DFT results

At the r²SCAN level, the (100) facet of tetragonal Rh$_2$LaB$_2$N [I4/mmm] (5.8 Å slab) shows a mean NN distance of 1.891 Å, a film thickness (nucleus to nucleus) of 3.794 Å and a minimum interatomic distance of 1.404 Å.